* gas-phase protolysis Ir(acac)(cod) + HN(CH3)2 → Ir(N(CH3)2)(cod) + Hacac, Hacac: acetylacetone (enol), acac: acetylacetonate, cod: 1,5-cyclooctadiene: r²SCAN-D4//ωB97X-D3(BJ) (remark: the same calculation in ωB97M-V missed its lab check on transition metals' reaction enthalpies) reaction enthalpy at 298 K 157.1 kJ/mol
* gas-phase reaction HfCl2F2 + HF → HfClF3 + HCl: PBE0-D3(BJ)//ωB97X-D3(BJ) (remark: the same calculation in ωB97M-V missed its lab check on transition metals' reaction enthalpies) reaction enthalpy at 298 K -18.5 kJ/mol
* homogeneous gas reaction in which SiH2ClCH2CH3 and Zn(C2H5)2 swap ligands to yield SiH2(CH2CH3)2 and Zn(C2H5)Cl: PBE0-D3(BJ)//ωB97X-D3(BJ) (remark: not checked against measurements) reaction enthalpy at 298 K -68.8 kJ/mol
* gas-phase reaction Hf(CH3O)3(OH) + H2O → Hf(CH3O)2(OH)2 + CH3OH: PBE0-D3(BJ)//ωB97X-D3(BJ) (remark: the same calculation in ωB97M-V missed its lab check on transition metals' reaction enthalpies) reaction enthalpy at 298 K 9.8 kJ/mol
* gas-phase protolysis TaH(NH2)2Cp2 + NH3 → Ta(NH2)3Cp2 + H2: PBE0-D3(BJ)//ωB97X-D3(BJ) (remark: the same calculation in ωB97M-V missed its lab check on transition metals' reaction enthalpies) reaction enthalpy at 298 K -3.3 kJ/mol
* the gas-phase abstraction Nb(N(CH3)2)5 + OH → Nb(CH3NCH2)(N(CH3)2)4 + H2O: ωB97M-V//ωB97X-D3(BJ) (remark: this method missed its lab check on transition metals' reaction enthalpies) reaction enthalpy at 298 K -180.1 kJ/mol, Gibbs energy of reaction at 100 °C and 1 bar -193.5 kJ/mol, Gibbs energy of reaction at 200 °C and 1 bar -196.1 kJ/mol, Gibbs energy of reaction at 300 °C and 1 bar -198.4 kJ/mol, Gibbs energy of reaction at 400 °C and 1 bar -200.6 kJ/mol
* gas-phase reaction W(OH)2Cl4 + H2O → W(OH)3Cl3 + HCl: ωB97M-V//ωB97X-D3(BJ) (remark: this method missed its lab check on transition metals' reaction enthalpies) reaction enthalpy at 298 K -15.5 kJ/mol, Gibbs energy of reaction at 100 °C and 1 bar -15.3 kJ/mol, Gibbs energy of reaction at 200 °C and 1 bar -15.6 kJ/mol, Gibbs energy of reaction at 300 °C and 1 bar -16.0 kJ/mol, Gibbs energy of reaction at 400 °C and 1 bar -16.5 kJ/mol
* gas-phase protolysis Mo((CH3)3CN)2(N(CH3)2)2 + CH3CH(CH3)OH → Mo(CH3CH(CH3)O)((CH3)3CN)2(N(CH3)2) + HN(CH3)2: PW6B95-D3(BJ)//ωB97X-D3(BJ) (remark: the same calculation in ωB97M-V missed its lab check on transition metals' reaction enthalpies) reaction enthalpy at 298 K -35.7 kJ/mol
* the gas-phase protolysis SiHCl2F + HF → SiCl2F2 + H2: PW6B95-D3(BJ)//ωB97X-D3(BJ) reaction enthalpy at 298 K -131.2 kJ/mol
* ligand exchange Zr(N(CH3)2)4(g) + SiH2Cl2(g) → Zr(N(CH3)2)3Cl(g) + SiH2ClN(CH3)2(g): ωB97M-V//ωB97X-D3(BJ) (remark: not checked against measurements) reaction enthalpy at 298 K -100.1 kJ/mol, Gibbs energy of reaction at 100 °C and 1 bar -99.6 kJ/mol, Gibbs energy of reaction at 200 °C and 1 bar -99.8 kJ/mol, Gibbs energy of reaction at 300 °C and 1 bar -100.0 kJ/mol, Gibbs energy of reaction at 400 °C and 1 bar -100.3 kJ/mol
* the gas-phase ligand exchange Cu(dmap)2 + AlCl3 → Cu(dmap)Cl + Al(dmap)Cl2, dmap: 1-dimethylamino-2-propoxide: r²SCAN-D4//ωB97X-D3(BJ) (remark: not checked against measurements) reaction enthalpy at 298 K -118.7 kJ/mol
* gas-phase insertion pathway from SiBr4 + SiHCl to SiHBrClSiBr3: PW6B95-D3(BJ)//ωB97X-D3(BJ) reaction enthalpy at 298 K -204.5 kJ/mol
* the gas-phase protolysis Pt(CH3O)(CH3)2Cp + CH3OH → Pt(CH3O)2(CH3)Cp + CH4: PBE0-D3(BJ)//ωB97X-D3(BJ) (remark: the same calculation in ωB97M-V missed its lab check on transition metals' reaction enthalpies) reaction enthalpy at 298 K 32.5 kJ/mol
* MoO2I2 + SiHCl3 → MoO2(SiCl3)I + HI (silylation, gas phase): CCSD(T)//ωB97X-D3(BJ) (remark: not checked against measurements; a species has a lower, rearranged form) reaction enthalpy at 298 K 122.7 kJ/mol
* gas-phase ligand metathesis Pt(acac)2 + SiH2Cl2 → PtH(acac) + SiHCl2OC(CH3)(CHC(CH3)(O)), acac: acetylacetonate: ωB97M-V//ωB97X-D3(BJ) (remark: not checked against measurements) reaction enthalpy at 298 K 79.0 kJ/mol, Gibbs energy of reaction at 100 °C and 1 bar 58.5 kJ/mol, Gibbs energy of reaction at 200 °C and 1 bar 53.0 kJ/mol, Gibbs energy of reaction at 300 °C and 1 bar 47.4 kJ/mol, Gibbs energy of reaction at 400 °C and 1 bar 41.8 kJ/mol
* the gas-phase ligand exchange RhCl3 + GeH4 → RhHCl2 + GeH3Cl: CCSD(T)//ωB97X-D3(BJ) (remark: not checked against measurements; a ground state's spin is unsure; a large T1 diagnostic) reaction enthalpy at 298 K -82.3 kJ/mol
* gas-phase reaction Al(CH3)3 + CH3SH → Al(CH3S)(CH3)2 + CH4: CCSD(T)//ωB97X-D3(BJ) reaction enthalpy at 298 K -115.3 kJ/mol
* the gas-phase protolysis SiH3N(CH3)2 + CH3CH(CH3)OH → SiH2(N(CH3)2)(OCH(CH3)2) + H2: r²SCAN-D4//ωB97X-D3(BJ) reaction enthalpy at 298 K -109.7 kJ/mol
* gas-phase ligand exchange Zr(N(CH3)2)4 + AlCl3 → Zr(N(CH3)2)3Cl + Al(N(CH3)2)Cl2: PW6B95-D3(BJ)//ωB97X-D3(BJ) (remark: not checked against measurements) reaction enthalpy at 298 K -71.6 kJ/mol
* gas-phase reaction W(NH2)2Br3 + NH3 → W(NH2)3Br2 + HBr: PW6B95-D3(BJ)//ωB97X-D3(BJ) (remark: the same calculation in ωB97M-V missed its lab check on transition metals' reaction enthalpies; strong spin-orbit coupling is left out) reaction enthalpy at 298 K 35.4 kJ/mol
* gas-phase oxidative insertion of Rh(Me-amd)(CO) into CH4 to form RhH(Me-amd)(CH3)(CO), Me-amd: N,N'-dimethylacetamidinate: PW6B95-D3(BJ)//ωB97X-D3(BJ) (remark: the same calculation in ωB97M-V missed its lab check on transition metals' reaction enthalpies) reaction enthalpy at 298 K -7.8 kJ/mol
* gas-phase reaction InF3 + PH3 → In(PH2)F2 + HF: r²SCAN-D4//ωB97X-D3(BJ) reaction enthalpy at 298 K -32.8 kJ/mol
* gas-phase reaction MoO2(NH2)Br + NH3 → MoO2(NH2)2 + HBr: r²SCAN-D4//ωB97X-D3(BJ) (remark: the same calculation in ωB97M-V missed its lab check on transition metals' reaction enthalpies) reaction enthalpy at 298 K 67.6 kJ/mol
* gas-phase ligand exchange AlH(CH3)2 + Al(N(CH3)2)3 → Al(N(CH3)2)(CH3)2 + AlH(N(CH3)2)2: ωB97M-V//ωB97X-D3(BJ) (remark: not checked against measurements) reaction enthalpy at 298 K -20.0 kJ/mol, Gibbs energy of reaction at 100 °C and 1 bar -23.1 kJ/mol, Gibbs energy of reaction at 200 °C and 1 bar -24.3 kJ/mol, Gibbs energy of reaction at 300 °C and 1 bar -25.5 kJ/mol, Gibbs energy of reaction at 400 °C and 1 bar -26.7 kJ/mol
* homogeneous gas reaction in which SiH2Br2 and AlH3 swap ligands to yield SiH3Br and AlH2Br: PBE0-D3(BJ)//ωB97X-D3(BJ) (remark: not checked against measurements) reaction enthalpy at 298 K -73.8 kJ/mol
* the gas-phase ligand exchange IrH2F4 + AlH3 → IrH3F3 + AlH2F: r²SCAN-D4//ωB97X-D3(BJ) (remark: not checked against measurements; a species has a lower, rearranged form; strong spin-orbit coupling is left out; a species is a high-lying quartet, not what would really form) reaction enthalpy at 298 K -135.4 kJ/mol
* the gas-phase protolysis Ni(CH3O)Cl + CH3OH → Ni(CH3O)2 + HCl: ωB97M-V//ωB97X-D3(BJ) (remark: this method missed its lab check on transition metals' reaction enthalpies) reaction enthalpy at 298 K 73.0 kJ/mol, Gibbs energy of reaction at 100 °C and 1 bar 82.0 kJ/mol, Gibbs energy of reaction at 200 °C and 1 bar 85.1 kJ/mol, Gibbs energy of reaction at 300 °C and 1 bar 88.3 kJ/mol, Gibbs energy of reaction at 400 °C and 1 bar 91.4 kJ/mol
* the gas-phase oxidative addition IrCl3 + H2O → IrH(OH)Cl3: CCSD(T)//ωB97X-D3(BJ) (remark: the same calculation in ωB97M-V missed its lab check on transition metals' reaction enthalpies; strong spin-orbit coupling is left out) reaction enthalpy at 298 K -1.2 kJ/mol
* the gas-phase abstraction Ga(C2H5)3 + O → Ga(C2H4)(C2H5)2 + OH: ωB97M-V//ωB97X-D3(BJ) reaction enthalpy at 298 K -57.6 kJ/mol, Gibbs energy of reaction at 100 °C and 1 bar -65.7 kJ/mol, Gibbs energy of reaction at 200 °C and 1 bar -68.7 kJ/mol, Gibbs energy of reaction at 300 °C and 1 bar -71.9 kJ/mol, Gibbs energy of reaction at 400 °C and 1 bar -75.3 kJ/mol
* homogeneous gas reaction in which SiF2(CH3)2 and Al(CH3)3 swap ligands to yield SiF(CH3)3 and Al(CH3)2F: ωB97M-V//ωB97X-D3(BJ) (remark: not checked against measurements) reaction enthalpy at 298 K -41.3 kJ/mol, Gibbs energy of reaction at 100 °C and 1 bar -42.1 kJ/mol, Gibbs energy of reaction at 200 °C and 1 bar -42.7 kJ/mol, Gibbs energy of reaction at 300 °C and 1 bar -43.3 kJ/mol, Gibbs energy of reaction at 400 °C and 1 bar -43.9 kJ/mol
* gas-phase protolysis Pt(MeCp)(CH3)(NH2)2 + NH3 → Pt(MeCp)(NH2)3 + CH4: PBE0-D3(BJ)//ωB97X-D3(BJ) (remark: the same calculation in ωB97M-V missed its lab check on transition metals' reaction enthalpies; a ground state's spin is unsure) reaction enthalpy at 298 K 31.0 kJ/mol
* the gas-phase reaction CH3C(CH3)NCHCH2 → CH3C(CH3)NH + C2H2: rev-vdW-DF2//PBE0-D3(BJ) (remark: not checked against measurements) reaction enthalpy at 298 K 160.2 kJ/mol